Relaxed structures from a DFT study of these cases:
- MoO2Cl2 adsorbed on a full inhibitor layer of 1-octanethiol (bound by OctSH → C8H17S* + ½ H2; 5.6 per nm²) on bare TiN(100)
- the reaction MoO2Cl2 → MoO2Cl* + Cl* at a full inhibitor layer of 1-octanethiol (bound by OctSH → C8H17S* + ½ H2; 5.6 per nm²) on bare TiN(100)
- the reaction [C8H17S]* + MoO2Cl2 → Cl* + [C8H17S]MoO2Cl at a full inhibitor layer of 1-octanethiol (bound by OctSH → C8H17S* + ½ H2; 5.6 per nm²) on bare TiN(100)
- MoO2Cl2 adsorbed on a full inhibitor layer of 1-octanethiol (bound by OctSH → C8H17S* + ½ H2; 5.6 per nm²), less one molecule per cell, on bare TiN(100)
- the reaction [C8H17S]* + MoO2Cl2 → Cl* + [C8H17S]MoO2Cl* at a full inhibitor layer of 1-octanethiol (bound by OctSH → C8H17S* + ½ H2; 5.6 per nm²), less one molecule per cell, on bare TiN(100)

They can include metastable forms and reference structures, such as a clean host or a free molecule. Learned potentials proposed many of the starting structures, and made any amorphous part.

A slab (C80Cl2H170MoN80O2S10Ti80), relaxed in r2SCAN+rVV10 with the first 80 atoms held:
425
Lattice="13.3585 0 0 0 13.3585 0 0 0 35" pbc="T T F"
N 0 0 6
N 6.679 0 6
Ti 4.676 0.668 6
Ti 11.355 0.668 6
N 2.672 1.336 6
N 9.351 1.336 6
Ti 0.668 2.004 6
Ti 7.347 2.004 6
N 5.343 2.672 6
N 12.023 2.672 6
Ti 3.34 3.34 6
Ti 10.019 3.34 6
N 1.336 4.008 6
N 8.015 4.008 6
Ti 6.011 4.676 6
Ti 12.691 4.676 6
N 4.008 5.343 6
N 10.687 5.343 6
Ti 2.004 6.011 6
Ti 8.683 6.011 6
N 0 6.679 6
N 6.679 6.679 6
Ti 4.676 7.347 6
Ti 11.355 7.347 6
N 2.672 8.015 6
N 9.351 8.015 6
Ti 0.668 8.683 6
Ti 7.347 8.683 6
N 5.343 9.351 6
N 12.023 9.351 6
Ti 3.34 10.019 6
Ti 10.019 10.019 6
N 1.336 10.687 6
N 8.015 10.687 6
Ti 6.011 11.355 6
Ti 12.691 11.355 6
N 4.008 12.023 6
N 10.687 12.023 6
Ti 2.004 12.691 6
Ti 8.683 12.691 6
Ti 0 0 8.112
Ti 6.679 0 8.112
N 4.676 0.668 8.112
N 11.355 0.668 8.112
Ti 2.672 1.336 8.112
Ti 9.351 1.336 8.112
N 0.668 2.004 8.112
N 7.347 2.004 8.112
Ti 5.343 2.672 8.112
Ti 12.023 2.672 8.112
N 3.34 3.34 8.112
N 10.019 3.34 8.112
Ti 1.336 4.008 8.112
Ti 8.015 4.008 8.112
N 6.011 4.676 8.112
N 12.691 4.676 8.112
Ti 4.008 5.343 8.112
Ti 10.687 5.343 8.112
N 2.004 6.011 8.112
N 8.683 6.011 8.112
Ti 0 6.679 8.112
Ti 6.679 6.679 8.112
N 4.676 7.347 8.112
N 11.355 7.347 8.112
Ti 2.672 8.015 8.112
Ti 9.351 8.015 8.112
N 0.668 8.683 8.112
N 7.347 8.683 8.112
Ti 5.343 9.351 8.112
Ti 12.023 9.351 8.112
N 3.34 10.019 8.112
N 10.019 10.019 8.112
Ti 1.336 10.687 8.112
Ti 8.015 10.687 8.112
N 6.011 11.355 8.112
N 12.691 11.355 8.112
Ti 4.008 12.023 8.112
Ti 10.687 12.023 8.112
N 2.004 12.691 8.112
N 8.683 12.691 8.112
N 6.681 0.011 10.237
Ti 4.656 0.657 10.217
Ti 11.355 0.659 10.23
N 9.356 1.338 10.248
Ti 0.676 1.988 10.237
Ti 7.366 2.035 10.222
Ti 10.012 3.348 10.203
Ti 3.345 3.353 10.245
Ti 12.702 4.671 10.232
N 10.694 5.345 10.247
Ti 2.015 6.006 10.236
Ti 8.683 5.991 10.227
Ti 11.355 7.344 10.217
Ti 4.668 7.354 10.248
N 9.341 8.015 10.249
Ti 0.667 8.671 10.216
Ti 7.321 8.706 10.235
N 12.019 9.345 10.242
Ti 3.344 10.029 10.242
Ti 10.023 10.018 10.216
N 1.326 10.683 10.245
Ti 5.996 11.354 10.225
Ti 12.667 11.357 10.222
Ti 2.002 12.69 10.223
Ti 8.69 12.692 10.208
N 13.349 13.353 10.244
N 2.672 1.338 10.276
N 5.348 2.675 10.266
N 12.024 2.666 10.256
N 1.338 3.998 10.26
N 8.014 4.015 10.254
Ti 6.014 4.685 10.277
N 4.014 5.347 10.292
N 0.004 6.672 10.255
N 6.679 6.692 10.267
N 2.67 8.014 10.253
N 5.33 9.359 10.272
N 8.011 10.695 10.259
N 4.003 12.021 10.257
N 10.678 12.021 10.255
Ti 6.693 0.007 12.214
N 4.723 0.652 12.216
Ti 9.354 8.025 12.243
Ti 1.313 10.687 12.248
N 1.963 12.648 12.228
N 11.367 0.645 12.311
N 0.64 1.96 12.303
N 7.373 1.987 12.319
Ti 12.012 2.666 12.264
N 3.36 3.333 12.315
N 10.03 3.357 12.259
N 6.037 4.683 12.343
N 12.714 4.661 12.308
N 1.988 6.002 12.336
N 8.718 6.028 12.308
Ti 13.342 6.678 12.273
N 4.695 7.379 12.315
N 11.336 7.36 12.268
N 0.672 8.68 12.272
N 7.339 8.738 12.296
N 3.282 10.039 12.285
N 10.037 9.994 12.293
N 12.65 11.333 12.265
N 6.03 11.393 12.3
Ti 10.652 12.006 12.29
N 8.664 12.725 12.263
Ti 2.662 1.301 12.367
Ti 5.334 2.66 12.43
Ti 8.121 3.986 12.445
Ti 6.67 6.732 12.428
Ti 5.298 9.423 12.357
Ti 9.354 1.322 12.477
Ti 1.328 3.968 12.501
Ti 3.953 5.357 12.46
Ti 10.704 5.368 12.479
Ti 2.65 8.005 12.516
Ti 12.019 9.341 12.474
Ti 8.023 10.69 12.455
Ti 13.316 13.329 12.521
Ti 4.011 12.058 12.71
O 7.877 4.067 14.256
O 4.447 5.244 14.346
Cl 3.259 0.169 14.485
S 10.034 1.291 14.743
Mo 6.131 4.666 14.656
S 11.373 5.29 14.736
S 12.69 9.069 14.727
S 8.927 10.76 14.684
S 4.838 10.852 14.68
S 1.736 3.568 14.772
S 7.233 6.88 14.813
S 2.923 7.891 14.793
S 0.307 12.921 14.792
S 5.567 2.32 14.884
H 1.308 6.15 15.257
H 13.049 2.422 15.406
H 2.613 10.341 15.52
H 10.559 8.523 15.729
H 11.603 12.014 15.699
H 9.227 5.038 15.798
C 1.795 6.933 15.846
H 6.376 8.852 15.844
H 7.916 1.381 15.91
H 3.435 1.973 15.937
C 0.384 3.109 15.903
C 3.508 10.794 15.951
H 6.938 11.132 15.976
H 7.973 12.555 15.993
C 8.916 1.772 16.11
H 8.83 2.86 16.13
H 13.192 4.021 16.133
C 10.176 5.483 16.098
C 11.46 9.039 16.07
C 7.972 11.464 16.075
C 12.406 12.656 16.072
H 5.388 7.435 16.209
H 1.029 7.636 16.171
C 6.411 7.806 16.155
H 3.283 11.838 16.176
H 11.965 0.271 16.29
C 4.433 2.153 16.314
H 10.003 6.548 16.269
H 11.167 10.068 16.29
H 5.114 0.134 16.684
H 3.105 5.464 16.724
H 4.435 3.116 16.821
H 1.361 1.489 16.912
Cl 6.276 4.61 17.018
C 2.542 6.351 17.035
H 4.225 9.053 16.987
H 10.946 3.759 17.103
H 12.297 7.328 17.057
H 0.071 11.054 17.078
C 4.933 1.062 17.241
C 0.987 2.489 17.155
C 3.938 10.08 17.217
H 9.766 0.172 17.254
C 10.743 4.81 17.337
C 12.061 8.371 17.295
H 8.938 9.963 17.257
C 13.1 12.076 17.296
C 9.487 1.218 17.41
H 7.741 6.661 17.399
H 3.277 7.08 17.394
C 8.576 10.986 17.392
H 1.858 3.082 17.459
C 7.174 7.588 17.468
H 13.016 8.854 17.536
H 0.654 12.653 17.494
H 10.421 1.742 17.645
H 11.715 5.257 17.583
H 7.906 8.387 17.602
H 4.827 10.579 17.619
H 9.461 11.58 17.633
H 5.894 1.382 17.654
H 0.812 5.337 17.843
H 1.965 9.537 17.903
H 3.037 0.352 17.985
H 12.5 1.819 18.053
C 1.593 6.031 18.182
C 0.016 2.422 18.326
H 8.856 4.444 18.302
H 10.192 7.964 18.292
C 2.847 10.069 18.286
H 6.703 10.444 18.281
H 11.285 11.565 18.335
H 7.624 0.748 18.358
C 3.948 0.819 18.379
H 5.355 6.935 18.398
H 12.995 3.427 18.54
C 9.823 4.898 18.546
H 1.073 6.952 18.474
C 11.156 8.437 18.518
H 2.519 11.096 18.496
C 12.216 12.106 18.535
C 8.539 1.297 18.601
C 7.6 11.005 18.564
C 6.253 7.494 18.683
H 11.922 13.14 18.748
H 3.636 1.788 18.791
H 8.233 2.334 18.782
H 9.611 5.948 18.776
H 10.932 9.482 18.756
H 7.268 12.028 18.772
H 5.916 8.491 18.981
H 4.783 12.334 19.14
H 2.724 4.476 19.165
H 3.634 8.376 19.347
H 1.001 0.828 19.385
C 2.299 5.461 19.403
H 10.67 3.185 19.527
H 12.025 6.724 19.486
H 13.162 10.465 19.549
C 4.522 13.334 19.509
C 0.66 1.851 19.583
H 7.168 5.769 19.566
C 3.339 9.408 19.569
H 8.51 9.356 19.597
H 9.485 13.033 19.639
H 3.154 6.102 19.651
C 11.786 7.766 19.73
H 5.46 0.433 19.844
H 1.566 2.427 19.811
C 10.421 4.224 19.773
C 8.192 10.381 19.823
C 12.881 11.503 19.762
C 9.154 0.696 19.86
C 6.891 6.785 19.871
H 12.749 8.249 19.946
H 4.258 9.917 19.891
H 11.375 4.705 20.024
H 0.462 12.032 19.967
H 10.062 1.25 20.124
H 7.826 7.286 20.15
H 9.105 10.92 20.102
H 0.501 4.761 20.362
H 1.435 8.884 20.43
H 2.66 12.702 20.392
H 12.188 1.302 20.567
C 1.386 5.36 20.616
H 8.562 3.756 20.74
C 2.357 9.399 20.73
H 6.309 9.859 20.726
C 3.578 13.22 20.698
H 7.308 0.116 20.793
C 13.106 1.857 20.8
H 5.026 6.24 20.779
H 9.955 7.325 20.763
H 11.045 11.04 20.772
H 1.01 6.361 20.863
H 3.265 0.87 20.998
H 12.786 2.884 21.011
C 9.508 4.254 20.989
C 10.916 7.81 20.976
H 2.065 10.426 20.979
C 7.242 10.358 21.014
C 11.992 11.548 20.996
C 8.218 0.665 21.061
C 5.966 6.721 21.079
H 9.244 5.291 21.222
H 10.677 8.852 21.222
H 11.725 12.588 21.218
H 7.892 1.685 21.304
H 6.963 11.384 21.281
H 5.698 7.738 21.385
H 2.426 3.755 21.61
H 4.456 11.486 21.638
H 3.195 7.682 21.72
H 0.698 0.229 21.834
C 2.069 4.769 21.84
H 11.836 6.109 21.916
C 4.183 12.515 21.904
C 0.39 1.26 22.044
H 10.403 2.568 21.982
H 6.747 4.932 21.99
H 8.086 8.625 21.972
C 2.936 8.719 21.966
H 12.885 9.87 21.993
H 9.147 12.353 22.042
H 2.966 5.357 22.064
C 10.116 3.598 22.221
C 11.564 7.14 22.177
H 3.882 9.208 22.233
C 7.828 9.658 22.233
C 12.616 10.907 22.225
H 5.119 13.017 22.176
C 8.843 0.019 22.29
H 1.314 1.805 22.273
C 6.542 5.971 22.273
H 12.512 7.645 22.404
H 11.05 4.112 22.484
H 7.513 6.405 22.544
H 8.775 10.139 22.508
H 0.202 11.413 22.461
H 9.769 0.546 22.551
H 0.265 4.162 22.833
H 2.321 11.997 22.836
H 1.065 8.248 22.899
H 11.905 0.757 23.013
H 8.25 3.096 23.147
C 1.174 4.727 23.071
C 3.255 12.502 23.111
H 4.648 5.589 23.2
H 9.746 6.625 23.188
C 2.009 8.733 23.172
H 5.949 9.187 23.157
H 10.766 10.434 23.195
H 6.993 12.835 23.229
C 12.837 1.276 23.263
H 0.842 5.744 23.307
H 2.975 0.174 23.357
C 9.185 3.597 23.425
C 10.689 7.134 23.42
C 6.9 9.654 23.44
H 1.752 9.768 23.422
C 11.709 10.933 23.446
H 12.549 2.309 23.488
C 5.622 5.997 23.487
C 7.923 13.344 23.504
H 8.906 4.627 23.668
H 10.417 8.163 23.679
H 6.658 10.685 23.715
H 11.443 11.97 23.681
H 7.638 1.009 23.775
H 5.438 7.038 23.775
H 2.213 3.103 24.062
H 4.128 10.791 24.116
H 2.833 6.998 24.175
C 1.86 4.114 24.283
C 3.859 11.827 24.333
H 0.392 12.962 24.297
H 10.066 1.894 24.437
H 6.296 4.166 24.437
H 11.64 5.433 24.365
H 7.722 7.887 24.389
C 2.597 8.042 24.393
H 8.833 11.622 24.45
C 0.1 0.637 24.497
H 12.582 9.227 24.455
H 2.731 4.703 24.583
C 11.357 6.459 24.61
C 7.488 8.925 24.64
C 9.778 2.925 24.655
C 6.154 5.221 24.684
H 3.523 8.526 24.713
C 12.324 10.267 24.668
H 4.769 12.342 24.655
C 8.546 12.645 24.704
H 0.996 1.177 24.811
H 12.27 6.986 24.9
H 10.674 3.448 24.998
H 7.12 5.613 25.014
H 8.416 9.397 24.973
H 13.241 10.775 24.976
H 9.448 13.162 25.041
H 1.187 4.054 25.142
H 1.903 8.06 25.237
H 3.163 11.823 25.175
H 12.762 0.631 25.338
H 9.067 2.906 25.483
H 5.468 5.277 25.531
H 10.698 6.427 25.481
H 6.797 8.917 25.486
H 11.638 10.274 25.518
H 7.855 12.597 25.548

A slab (C72ClH153N80S9Ti80), relaxed in r2SCAN+rVV10 with the first 80 atoms held:
395
Lattice="13.3585 0 0 0 13.3585 0 0 0 35" pbc="T T F"
N 0 0 6
N 6.679 0 6
Ti 4.676 0.668 6
Ti 11.355 0.668 6
N 2.672 1.336 6
N 9.351 1.336 6
Ti 0.668 2.004 6
Ti 7.347 2.004 6
N 5.343 2.672 6
N 12.023 2.672 6
Ti 3.34 3.34 6
Ti 10.019 3.34 6
N 1.336 4.008 6
N 8.015 4.008 6
Ti 6.011 4.676 6
Ti 12.691 4.676 6
N 4.008 5.343 6
N 10.687 5.343 6
Ti 2.004 6.011 6
Ti 8.683 6.011 6
N 0 6.679 6
N 6.679 6.679 6
Ti 4.676 7.347 6
Ti 11.355 7.347 6
N 2.672 8.015 6
N 9.351 8.015 6
Ti 0.668 8.683 6
Ti 7.347 8.683 6
N 5.343 9.351 6
N 12.023 9.351 6
Ti 3.34 10.019 6
Ti 10.019 10.019 6
N 1.336 10.687 6
N 8.015 10.687 6
Ti 6.011 11.355 6
Ti 12.691 11.355 6
N 4.008 12.023 6
N 10.687 12.023 6
Ti 2.004 12.691 6
Ti 8.683 12.691 6
Ti 0 0 8.112
Ti 6.679 0 8.112
N 4.676 0.668 8.112
N 11.355 0.668 8.112
Ti 2.672 1.336 8.112
Ti 9.351 1.336 8.112
N 0.668 2.004 8.112
N 7.347 2.004 8.112
Ti 5.343 2.672 8.112
Ti 12.023 2.672 8.112
N 3.34 3.34 8.112
N 10.019 3.34 8.112
Ti 1.336 4.008 8.112
Ti 8.015 4.008 8.112
N 6.011 4.676 8.112
N 12.691 4.676 8.112
Ti 4.008 5.343 8.112
Ti 10.687 5.343 8.112
N 2.004 6.011 8.112
N 8.683 6.011 8.112
Ti 0 6.679 8.112
Ti 6.679 6.679 8.112
N 4.676 7.347 8.112
N 11.355 7.347 8.112
Ti 2.672 8.015 8.112
Ti 9.351 8.015 8.112
N 0.668 8.683 8.112
N 7.347 8.683 8.112
Ti 5.343 9.351 8.112
Ti 12.023 9.351 8.112
N 3.34 10.019 8.112
N 10.019 10.019 8.112
Ti 1.336 10.687 8.112
Ti 8.015 10.687 8.112
N 6.011 11.355 8.112
N 12.691 11.355 8.112
Ti 4.008 12.023 8.112
Ti 10.687 12.023 8.112
N 2.004 12.691 8.112
N 8.683 12.691 8.112
Ti 11.367 0.646 10.232
Ti 4.658 0.666 10.24
Ti 0.653 1.998 10.239
Ti 7.356 2.013 10.223
Ti 3.351 3.347 10.222
Ti 10.011 3.319 10.241
Ti 5.999 4.681 10.243
Ti 12.7 4.682 10.227
Ti 1.986 6.013 10.24
Ti 8.694 5.984 10.206
Ti 4.688 7.353 10.224
Ti 11.369 7.354 10.233
N 9.345 8.012 10.233
Ti 0.657 8.7 10.233
Ti 7.315 8.666 10.224
Ti 3.335 10.003 10.245
Ti 10.057 10.036 10.194
N 8.013 10.684 10.231
Ti 5.998 11.378 10.196
Ti 2.01 12.695 10.219
Ti 8.698 12.699 10.234
N 6.678 0.014 10.266
N 2.664 1.347 10.274
N 9.358 1.326 10.261
N 5.347 2.665 10.267
N 12.016 2.671 10.273
N 1.339 4 10.268
N 8.009 4.009 10.27
N 10.695 5.333 10.266
N 4 5.355 10.273
N 6.684 6.669 10.269
N 13.356 6.69 10.261
N 2.669 8.011 10.274
N 12.023 9.346 10.284
N 5.338 9.36 10.267
N 1.328 10.695 10.277
Ti 12.657 11.341 10.255
N 4.005 12.015 10.264
N 10.68 12.026 10.287
N 0.003 13.346 10.272
N 3.398 3.368 12.247
N 8.744 6.025 12.24
Ti 9.337 8.007 12.207
N 9.961 9.993 12.198
Ti 8.006 10.684 12.204
N 6.067 11.397 12.208
N 2.066 12.711 12.22
N 4.613 0.635 12.304
N 11.413 0.663 12.268
N 0.608 1.97 12.307
N 7.407 2.03 12.254
N 9.954 3.306 12.293
N 5.95 4.647 12.308
N 12.746 4.7 12.265
N 1.938 5.981 12.293
N 11.289 7.336 12.306
N 4.742 7.383 12.265
N 0.702 8.734 12.269
N 3.282 9.989 12.319
N 12.641 11.329 12.296
N 8.635 12.646 12.314
Ti 6.658 0.042 12.37
Ti 9.364 1.303 12.366
Ti 2.66 1.36 12.381
Ti 5.359 2.656 12.38
Ti 12.016 2.694 12.376
Ti 1.348 3.996 12.381
Ti 8.005 4.043 12.377
Ti 10.707 5.301 12.374
Ti 3.997 5.372 12.376
Ti 6.694 6.667 12.388
Ti 13.346 6.717 12.366
Ti 2.699 8 12.383
N 7.351 8.685 12.397
Ti 5.349 9.371 12.375
Ti 1.325 10.711 12.359
Ti 4.031 11.993 12.372
Ti 0.015 13.348 12.394
Ti 12 9.347 12.633
Ti 10.675 12.009 12.629
S 10.251 0.3 14.545
S 6.24 1.511 14.518
S 2.262 2.934 14.526
S 11.58 4.11 14.518
S 7.573 5.559 14.541
S 3.543 6.861 14.527
S 13.028 8.032 14.532
S 5.056 10.843 14.486
S 1.073 12.425 14.544
Cl 10.923 10.403 14.647
H 4.281 0.255 15.191
H 5.578 4.358 15.193
H 1.524 5.702 15.18
H 10.789 7.428 15.2
H 0.289 1.812 15.349
H 9.573 2.974 15.253
H 3.153 9.59 15.286
H 8.413 12.271 15.285
H 12 6.237 15.648
C 11.784 7.308 15.642
C 4.978 0.933 15.697
C 10.314 3.622 15.733
C 6.283 5.018 15.712
C 2.234 6.364 15.688
C 3.899 10.246 15.748
H 12.421 11.817 15.723
C 1.031 2.483 15.792
C 9.04 13.037 15.756
H 1.696 7.281 15.941
H 8.383 0.518 15.999
H 4.409 1.814 16
H 9.801 4.542 16.025
H 5.731 5.915 16.005
C 0.024 12.225 16.018
H 0.508 3.406 16.056
H 3.372 11.125 16.126
H 13.204 13.234 16.4
H 5.077 8.602 16.473
H 11.4 2.001 16.631
H 7.371 3.401 16.617
H 6.117 12.694 16.572
H 3.169 4.724 16.719
H 0.861 10.357 16.676
H 10.349 11.64 16.733
H 2.063 0.864 16.759
C 5.629 0.261 16.897
C 10.939 2.943 16.945
C 6.878 4.327 16.93
C 2.775 5.719 16.95
C 4.645 9.53 16.864
C 1.688 1.86 17.017
C 9.731 12.499 17
C 11.816 7.828 17.072
H 11.37 8.826 17.133
C 0.666 11.357 17.085
H 5.484 10.155 17.194
H 6.421 0.915 17.283
H 2.566 2.456 17.297
H 11.749 3.573 17.332
H 3.615 6.311 17.329
H 7.654 4.969 17.364
H 12.856 7.923 17.405
H 1.64 11.775 17.371
H 10.417 13.26 17.387
H 5.051 3.373 17.575
H 9.124 2.043 17.691
H 0.836 5.074 17.663
H 10.034 6.765 17.669
H 2.891 8.621 17.73
H 8.002 11.406 17.679
H 3.836 12.683 17.655
H 11.517 5.843 17.807
H 13.191 1.248 17.943
C 5.827 4.026 17.996
C 1.705 5.634 18.035
C 11.085 6.838 17.976
H 12.188 10.777 18.041
C 4.644 13.328 18.023
C 9.929 2.691 18.061
C 3.741 9.238 18.053
C 8.751 12.094 18.091
C 0.75 1.78 18.218
H 4.164 0.906 18.331
H 9.451 3.638 18.338
H 5.318 4.957 18.274
H 1.338 6.647 18.256
C 13.137 11.248 18.319
H 3.307 10.179 18.411
H 8.196 12.976 18.432
H 0.431 2.792 18.495
H 12.88 12.256 18.671
H 4.833 7.573 18.886
H 5.743 11.719 18.942
H 11.025 1.112 19.037
H 6.878 2.428 18.988
H 9.901 10.494 18.953
H 1.705 0.089 19.145
H 2.546 3.972 19.11
H 0.672 9.457 19.113
C 6.407 3.384 19.249
C 4.459 8.554 19.209
C 5.303 12.68 19.233
C 10.554 2.066 19.302
C 2.223 5 19.316
C 9.444 11.438 19.278
C 1.378 1.098 19.426
C 11.17 7.144 19.464
H 5.347 9.141 19.48
C 0.417 10.468 19.458
H 7.215 4.018 19.638
H 3.126 5.536 19.637
H 10.276 12.073 19.61
H 6.143 13.306 19.562
H 2.291 1.636 19.715
H 11.369 2.708 19.661
H 12.22 7.313 19.739
H 10.64 8.078 19.69
H 1.37 10.939 19.734
H 4.557 2.539 19.961
H 11.11 5.076 20.025
H 8.728 1.22 20.07
H 0.299 4.482 20.148
H 9.545 5.865 20.074
H 7.67 10.554 20.118
H 3.494 11.872 20.079
H 2.662 7.84 20.153
H 12.893 0.469 20.341
C 5.377 3.16 20.348
C 10.608 6.01 20.312
C 9.559 1.839 20.433
C 3.57 8.392 20.433
H 11.933 9.906 20.409
C 4.353 12.474 20.405
C 1.22 4.994 20.461
C 8.51 11.178 20.45
C 0.445 1.008 20.627
H 4.921 4.121 20.619
H 3.939 0.085 20.707
H 9.115 2.799 20.723
H 0.925 6.027 20.694
C 12.884 10.375 20.687
H 3.225 9.383 20.756
H 8.065 12.13 20.768
H 0.116 2.016 20.911
H 12.629 11.389 21.027
H 6.386 1.534 21.334
H 4.56 6.684 21.296
H 9.588 9.543 21.346
H 5.389 10.822 21.317
H 10.581 0.197 21.379
H 2.07 3.299 21.477
H 0.411 8.588 21.497
H 1.411 12.677 21.542
C 5.954 2.509 21.597
C 4.244 7.691 21.602
C 9.185 10.52 21.645
C 5.006 11.808 21.608
C 10.174 1.178 21.659
C 1.775 4.33 21.713
C 1.074 0.322 21.831
C 10.772 6.216 21.81
C 0.151 9.6 21.837
H 5.166 8.227 21.867
H 5.885 12.391 21.913
H 11.033 1.769 22.002
H 6.79 3.115 21.969
H 2.7 4.84 22.01
H 11.833 6.392 22.035
H 10.054 11.118 21.951
H 1.98 0.866 22.129
H 10.242 7.127 22.117
H 1.101 10.071 22.123
H 4.093 1.728 22.332
H 10.781 4.126 22.293
H 9.207 4.882 22.435
H 8.332 0.418 22.463
H 7.376 9.758 22.516
H 3.181 11.089 22.481
H 13.245 3.803 22.594
C 10.275 5.037 22.635
H 2.419 7.078 22.554
C 4.933 2.322 22.712
H 12.596 13.021 22.73
C 9.192 1.003 22.81
C 3.349 7.589 22.83
H 11.66 9.032 22.761
C 8.25 10.339 22.833
C 4.066 11.656 22.796
C 0.809 4.319 22.889
C 0.138 0.211 23.027
H 4.51 3.297 22.982
H 8.792 1.985 23.092
H 0.515 5.35 23.122
H 3.053 8.598 23.141
C 12.604 9.502 23.057
H 7.863 11.32 23.134
H 3.696 12.645 23.091
H 13.154 1.213 23.312
H 12.345 10.513 23.395
H 5.927 0.669 23.704
H 4.296 5.848 23.71
H 5.078 9.977 23.726
H 9.273 8.666 23.762
H 10.204 12.702 23.772
C 5.515 1.652 23.949
H 1.711 2.635 23.912
H 0.119 7.702 23.89
C 9.811 0.331 24.028
C 4.011 6.866 23.993
C 8.909 9.662 24.027
C 4.711 10.972 23.993
H 1.115 11.877 23.965
C 1.401 3.661 24.128
C 10.501 5.219 24.129
C 13.228 8.72 24.203
C 0.781 12.885 24.225
H 11.565 5.343 24.348
H 4.921 7.383 24.308
H 10.643 0.922 24.421
H 6.326 2.25 24.373
H 9.767 10.239 24.382
H 5.565 11.548 24.36
H 2.283 4.205 24.472
H 9.985 6.109 24.499
H 0.795 9.192 24.544
H 1.658 0.082 24.572
H 4.76 1.513 24.726
H 10.14 4.362 24.701
H 9.082 0.201 24.831
H 4.006 10.859 24.819
H 3.348 6.799 24.858
H 8.212 9.552 24.86
H 0.685 3.627 24.952
H 12.553 8.649 25.058
H 0.086 12.802 25.063

A molecule (C8ClH17MoO2S), relaxed in r2SCAN+rVV10:
30
C8ClH17MoO2S
C 0.689 -0.965 3.38
C 1.599 -0.601 2.215
C 1.01 0.49 1.329
C 1.875 0.798 0.114
C 1.339 1.919 -0.778
C -0.103 1.723 -1.247
C -0.331 0.387 -1.948
C -1.78 0.228 -2.368
S -2.133 -1.452 -3.048
H 1.125 -1.747 4.003
H -0.275 -1.326 3.015
H 0.499 -0.097 4.017
H 2.576 -0.278 2.59
H 1.783 -1.491 1.604
H 0.864 1.404 1.919
H 0.012 0.169 1.01
H 1.999 -0.117 -0.475
H 2.882 1.071 0.448
H 1.99 2.022 -1.652
H 1.398 2.869 -0.237
H -0.78 1.79 -0.389
H -0.378 2.544 -1.918
H 0.319 0.296 -2.823
H -0.073 -0.43 -1.271
H -2.053 0.91 -3.176
H -2.459 0.427 -1.536
Mo -2.687 -2.487 -1.081
O -1.607 -1.935 0.098
O -2.49 -4.141 -1.318
Cl -4.813 -1.982 -0.475
